gas-phase insertion reaction of SiHCl with B(CH3)3 giving CH3B(CH3)SiHClCH3
functional: ωB97X-D3(BJ)
Hirshfeld charge on B in the product: 0.11 e
Hirshfeld charge on Si in the product: 0.28 e